Calculations on the (100) surface plane of RbK2OsO4 (space group I-4m2) (thickness t = 6.3 Å) with WC (remark: doubtful: the gap is so narrow that the bands may be crossed or inverted) yield a calculated energy gap of 0.04 eV.
Calculations on Zr2Ni2Ag (space group P4/mbm) with DFT-PBEsol yield an atomic volume of 16.1 Å³ per atom.